Task: estimate the r²SCAN result for a substitutional titanium impurity at the silicon site next to a substitutional magnesium impurity at the silicon site in β-trisilicon tetranitride (P63/m) (in its lowest form at each charge) (remark: not checked against measurements).
Answer: relaxation volume for q = -1, E_F at the VBM 16.9 Å^3 and relaxation volume (charge state -1, electron reservoir at the CBM) 14.5 Å^3

Task: estimate the LDA result for zb-ZnO:Na,Al with Na on 8.33% and Al on 8.33% of cation sites (stress-free, one quasi-random Zn40Na4Al4O48 cell) (remark: not checked against measurements).
Answer: energy relative to the wurtzite phase -3.3 meV per formula unit

Task: estimate the r²SCAN with HSE06 band edges result for a substitutional rhenium impurity at the zinc site in sphalerite zinc monoselenide (remark: spin-orbit coupling matters here, and is left out; less sure for a partly filled d or f shell; the host's gap may be too narrow).
Answer: (2+/1+) CTL above the VBM 0.54 eV, (2+/1+) CTL below the CBM 1.88 eV, (1+/0) CTL above the VBM 1.67 eV and (1+/0) CTL below the CBM 0.75 eV

Task: estimate the r²SCAN+rVV10 result for the band of the umbrella of CH3 bonded to Si (2 modes per cell) at the reacting site after the step O-H* + SiMe3(OMe) → O-SiMe2(OMe)* + CH4 on α-cristobalite SiO2(101) surface with 4.9 single silanol groups per nm² (1.6 nm² cell) (remark: such values missed their lab check in r2SCAN+rVV10; the product may have lower forms).
Answer: harmonic vibrational frequency (intensity-weighted average) 1280 cm^-1 and harmonic frequency of the deuterated isotopologue (D replacing H) 1018 cm^-1

Task: estimate the ωB97M-V/SMD//B3LYP-D4 result for water attack on Si(OH)3-OH with Si–O bond rupture under aqueous conditions (no further explicit waters, etchant at 1 mol/L, associative path) (remark: this method missed its lab check).
Answer: free energy of the pre-reaction complex with respect to the isolated reactants at 25 °C 6.0 kJ mol⁻¹, Gibbs free energy of the first transition state (Si-O bond formation) relative to the separated reactants at 25 °C 105.2 kJ mol⁻¹, free energy of the adduct intermediate relative to the isolated reactants at 25 °C 100.8 kJ mol⁻¹, free energy of the second transition state (Si–O bond breaking and hydrogen transfer) with respect to the isolated reactants at 25 °C 139.6 kJ mol⁻¹ and free energy of the product complex with respect to the isolated reactants at 25 °C 7.3 kJ mol⁻¹

Q: What does r²SCAN give for an O atom (bonded to 1 In and 2 Ga; 3.32 Å from the defect) at an O vacancy with one H 2.3 Å away (charge -1; as H on metal; the missing O was bonded to 1 In and 3 Ga; the metals nearest to the vacant site are Ga at 1.6 Å, Ga at 1.7 Å, Ga at 2.3 Å, In at 2.7 Å and Ga at 3.3 Å) in non-crystalline In-Ga oxide of metal composition In:Ga = 1:2 (remark: such values missed their lab check; a learned potential made the glass; metals trap two of the electrons, and in HSE06 such forms are almost never as stable as charge +1)?
A: The C_Q (e²qQ/h) of ¹⁷O is 5.80 MHz and the EFG asymmetry parameter η is 0.22.

Q: What does CCSD(T)//ωB97X-D3(BJ) give for the vapor-phase ligand metathesis of TiH3I with SiH4 giving TiH4 and SiH3I (remark: not checked against measurements)?
A: The H(products) − H(reactants) at 298 K is 134.9 kJ mol⁻¹.

Task: estimate the PBEsol on HSE06 geometries result for the oxygen self-interstitial next to a substitutional hafnium impurity at the lanthanum site in hexagonal lanthanum sesquioxide (P-3m1) (charge +2, spin 1/2, about C1 symmetry, nucleus: La with 8 O at 2.34 to 3.03 Å, 2.77 Å from the atom with the most spin) (remark: the isotropic part lacks core polarization).
Answer: isotropic hyperfine constant a_iso of ¹³⁹La -12.3 MHz and b(¹³⁹La) (A∥ = a_iso + 2b) -0.81 MHz

Task: estimate the r²SCAN result for ZnSe (F-43m) with 6.25% of the Se atoms replaced by Br (1.4×10²¹ cm⁻³) (periodic array of neutral dopants, at the undoped r2SCAN lattice) (remark: not checked against measurements; rough, as the carriers share unlike valleys).
Answer: mean stress-free linear lattice strain 0.771 %, linear lattice dilation per unit dopant density 5.61 Å^3 and calculated lattice-strain contribution to the doping-induced band gap change -0.099 eV

Task: estimate the r²SCAN result for an O vacancy near the interface of SiO2 on Si(001) (0.0 Å into the Si from interface 1, total charge 0, reaction: among the atoms of Si-Si + HCl, a step that breaks Si-Si and Cl-H and forms Si-H, Si-H and Si-Cl) (remark: one path at one site in one model; not checked against measurements).
Answer: total-energy change from initial to final state 0.54 eV

Q: What does optB88-vdW//rev-vdW-DF2 give for SiH3SiHSiH3 adsorbed on a silicon-terminated Mo3Si(110) slab precovered with 7.4 bromine atoms per nm² (1.35 nm² cell) (remark: the same calculation in rev-vdW-DF2 missed its lab check on clean surfaces; the layer rearranges into a higher form than its reference, and a lower one may exist; an adsorbate has partly split)?
A: The adsorption energy relative to that on the clean surface (positive = destabilized) is 2.50 eV.

Task: estimate the G0W0@ωB97X-D3(BJ)//ωB97X-D3(BJ) result for gaseous In(vinyl)3 (name: trivinylindium) (remark: not checked against measurements).
Answer: binding energy of occupied level 8 counted down from the HOMO, degenerate levels counted once 15.6 eV, binding energy of occupied level 9 counted down from the HOMO, degenerate levels counted once 18.5 eV, binding energy of occupied level 10 counted down from the HOMO, degenerate levels counted once 18.6 eV, binding energy of occupied level 11 counted down from the HOMO, degenerate levels counted once 23.4 eV, binding energy of occupied level 12 counted down from the HOMO, degenerate levels counted once 23.9 eV and binding energy of occupied level 13 counted down from the HOMO, degenerate levels counted once 24.2 eV

Q: What does r²SCAN give for GaAs (F-43m) with 6.25% of the As atoms replaced by Sn (1.4×10²¹ cm⁻³) (periodic array of neutral dopants, at the undoped r2SCAN lattice, no spin-orbit coupling) (remark: not checked against measurements)?
A: The change in VBM energy due to doping, with the host atom cores as reference is 0.346 eV, the Bloch spectral weight of the VB edge is 81 %, the percentage contribution of tin to the valence band maximum (VBM) is 15 %, the doping-induced conduction band edge shift (aligned at the host cores) is 0.174 eV, the Bloch character retained by the conduction band edge is 89 % and the Sn share of the CB edge is 1.4 %.

Q: What does one-shot HSE06 on r²SCAN+rVV10 orbitals and geometries give for free-standing wz-AlN(10-10) (bulk space group P6_3mc, thickness of 6 cation layers) (3×2 cell, bare, doped with 1 Ga for Al per 92 Å² cell, dopants in the outermost cation layer) (remark: not checked against measurements)?
A: The solution energy (taking up wurtzite GaN and giving off wurtzite AlN) is -0.319 eV per Ga.

Q: What does r²SCAN+rVV10 give for CHF3 on GaN(0001) with 75% of top Ga sites capped by NH2 and 25% by NH3 (coverage 0.95 per nm², intact) (remark: the slab has an unscreened polarization field)?
A: The distortion energy of the surface on adsorption is 0.02 eV, the adsorbate strain energy (distortion/interaction analysis) is 0.00 eV, the adsorbate-surface interaction energy relative to the deformed fragments is -0.28 eV, the E_ads,nl (nonlocal dispersion part of the adsorption energy) is -0.13 eV, the change in zero-point energy upon adsorption is 0.01 eV and the top harmonic vibrational wavenumber of the adsorbate is 3101 cm^-1.

Q: What does HSE06 (partly with r²SCAN force constants) + T-matrix and Boltzmann transport give for Au on Si's site in zinc-blende GeSi (F-43m) (ordered model, charge +1, no free-carrier scattering, 1e20 defects/cm³) (remark: the same calculation in r2SCAN missed its lab check on dopants that give free carriers; rough, as its electronic state depends on the k-points; the real, disordered material conducts heat much less well; rough, as an atom is too loosely held to be harmonic; the force constants are rough)?
A: The phonon thermal conductivity degradation (T = 300 K) is 87 % and the 1/κ_defective − 1/κ_pristine at 300 K is 51 m K/kW.

Q: What does HSE06 at r²SCAN's lattice give for Al on Y's site in cubic Y2O3 (Ia-3) (charge +1, C1 but nearly C2 symmetry)?
A: The mean Al–O distance (defect Al to 4 O neighbours) is 1.857 Å.

Q: What does PW6B95-D3(BJ)//ωB97X-D3(BJ) give for the reaction WOF4 + (CH3)2NNH2 → WO(CH3N(CH3)NH)F3 + HF in the gas phase (remark: the same calculation in ωB97M-V missed its lab check on activation energies; the saddle lies below the separated products)?
A: The ΔH‡(298 K) relative to separated reactants on the singlet surface is -19.4 kJ mol⁻¹.

Q: What does r²SCAN on HSE06 geometries give for a substitutional titanium impurity at the aluminum site in w-aluminium nitride (charge 0, spin 1/2, about Cs symmetry, nucleus: Al with 4 N at 1.86 to 1.90 Å, 3.17 Å from the atom with the most spin, mean of 2 alike) (remark: the isotropic part lacks core polarization)?
A: The ²⁷Al Fermi contact coupling A_iso is 15.5 MHz and the axial part b of the aluminum-27 hyperfine interaction (A∥ = A_iso + 2b) is 1.10 MHz.

Q: What does HSE06 give for an As-vacancy defect near the interface of pseudomorphically strained In0.5Ga0.5P on GaAs(001) (7.7 Å into the GaAs from interface 1, at a site bonded to 4 Ga) (remark: one site in one model; a metastable level; this method missed its lab check)?
A: The E_T,vert(+1→0) − E_V(GaAs) is 1.16 eV, the relaxation energy after the vertical transition from charge +1 to 0 is 0.41 eV, the E_T,vert(0→+1) − E_V(GaAs) is 0.37 eV, the relaxation energy after the vertical transition from charge 0 to +1 is 0.39 eV and the total mass-weighted displacement, +1/0 is 6.2 amu^½ Å.

Task: estimate the LAK ΔSCF on r²SCAN geometries result for a C atom (bonded to 5 Ti at 2.04 to 2.10 Å; 2.1 Å from the defect's centre; 1.9 Å into the electrode from the electrode's outer plane) at a Ti vacancy (in the electrode's outer plane) in a stack of Ti3AlC(001)/a-HfO2/Ti3AlC(001) stack (remark: atoms' shifts narrowly missed their lab check; one small model of the interface; the stack's own moments are left out).
Answer: C 1s BE (vs. E_F, calibrated to one measured line) 281.70 eV and C 1s XPS peak shift on the binding-energy scale, measured from the mean position inside the defect-free electrode -0.42 eV

Task: estimate the r²SCAN + T-matrix and Boltzmann transport result for Be on In's site in ZnInGaO4 (R3m) (ordered model, charge -1, Be relaxed off the site, no free-carrier scattering, 1e20 defects/cm³) (remark: this method missed its lab check on dopants that give free carriers; the defect's scattering is probably a little low; the real, disordered material conducts heat much less well).
Answer: κ_ph(300 K) along c 15.4 W/m·K

Q: What does HSE06 give for fluorine substituting for oxygen in amorphous indium gallium zinc oxide (In:Ga:Zn = 1:1:2) (at an O site originally bonded to Ga at 1.84 Å, Ga at 1.88 Å, Zn at 1.97 Å) (remark: a learned potential made the glass; not checked against measurements; one site in one model; includes a lasting rearrangement of the glass)?
A: The Fermi level, counted upwards from the conduction band minimum, at which the ion takes two electrons and parts into a neutral O vacancy and a distant ion (charge +1) is 0.58 eV.

Task: estimate the transition-state theory on r²SCAN+rVV10 result for the reaction O-H* + TiCp(NMe2)3 → O-Ti(NMe2)3* + CpH (first ligand exchange) on OH-terminated anatase TiO2(001) with 4.7 terminal OH groups per nm² (1.28 nm² cell) (remark: this method missed its lab check on barriers; a barrierless path may exist; a lower path may exist; charge probably enters the slab's conduction band, so it's sensitive to the k-mesh and method).
Answer: log10 of the rate constant in s⁻¹ from the adsorbed state at 100 °C 1.5, log10 of the rate constant in s⁻¹ from the adsorbed state at 200 °C 4.0, log10 of the rate constant in s⁻¹ from the adsorbed state at 300 °C 5.6 and log10 of the rate constant in s⁻¹ from the adsorbed state at 400 °C 6.8

Q: What does PBEsol + Kubo-Greenwood give for Cu randomly substituted for W in wolfram (W) (Im-3m) (12.0 per 100 lattice sites, atoms at rest, averaged over directions) (remark: spin-orbit coupling, which is left out, would probably raise it)?
A: The residual electrical resistivity is 67.6 μΩ cm and the residual resistivity per unit defect concentration is 5.6 μΩ cm per % of sites.

Q: What does rev-vdW-DF2 give for the band of the O-H stretch of OH bonded to Hf (one mode per cell) at the reacting site before the step O-H* + Si(nPr)Cl3 → O-Si(nPr)Cl2* + HCl on OH-covered monoclinic HfO2(-111) (2.3 terminal OH nm⁻², 2.3 bridging OH nm⁻²) (1.3 nm² cell) (remark: such values missed their lab check in r2SCAN+rVV10)?
A: The harmonic frequency is 3684 cm^-1.

Q: What does r²SCAN give for the recoil ejection of Al from the surface of clean Al(110) surface after addition of 8.9 O/nm² (kick along the outward normal to the Al atom, which has 2 Al-Al and 4 Al-O bonds to the surface and lies 0.49 Å below the highest atom, 0.90 nm² cell at 0 K)?
A: The average Al-Al bond length to the surface before the kick is 2.66 Å, the mean d_Al-O to the surface prior to the kick is 1.79 Å, the QTAIM charge of the kicked Al atom prior to the kick is 2.47 e, the average QTAIM charge of the Al atoms directly bonded to it before the impulse is 2.45 e and the average QTAIM charge of the O atoms directly bonded to it before the impulse is -1.68 e.

Q: What does HSE06 on r²SCAN+rVV10 geometries give for zb-AlN:In,Lu with In on 8.33% and Lu on 8.33% of cation sites (stress-free, one quasi-random Al40In4Lu4N48 cell) (remark: this method missed its lab check)?
A: The calculated electronic band gap (counting any defect levels) is 4.26 eV.

Task: estimate the r²SCAN result for interstitial N paired with Cu substituting for Ir in iridium (Ir) (Fm-3m) (108-site supercell, 3.20 Å apart, sharing 2 host neighbours, N beside 4 Ir).
Answer: relaxation volume difference ΔΩ_rel (pair minus sum of isolated defects) 0.1 Å^3, max. displacement of a matrix atom 0.24 Å, QTAIM atomic charge q(Cu) 0.38 e, nearest Cu–Ir separation 2.71 Å, displacement of Cu from the ideal lattice site 0.01 Å and QTAIM atomic charge q(N) -0.85 e

Task: estimate the HSE06 result for an N atom (bonded to 3 Si at 1.76 to 1.78 Å; 2.4 Å from the defect's centre; 0.2 Å into the Si from the interface) at an O vacancy (charge 0; 0.5 Å into the amorphous Si2N2O from the interface) in a stack of Si2N2O on Si(001) (remark: one small model of the interface).
Answer: net charge on N from ground-state IAO population analysis -1.05 e

Task: estimate the r²SCAN + T-matrix result for a substitutional calcium impurity at the indium site in bixbyite diindium trioxide (C2-symmetric In site, charge -1) (remark: not checked against measurements; the defect's scattering is probably a little low; a charged defect's resonance can depend on the cell's size).
Answer: lowest phonon scattering resonance frequency (sharp or broad) from phase-shift analysis 4.8 THz

Task: estimate the r²SCAN+rVV10 with HSE06 band edges + a polaron self-interaction correction result for a substitutional potassium impurity at the cadmium site in wurtzite cadmium monosulfide (P63mc) (with chemical potentials relative to the elements of 0 eV for K and 0 eV for Cd) (remark: not converged with the cell's size; not checked against measurements).
Answer: formation energy in the 0 charge state with the Fermi level at the valence band maximum 1.17 eV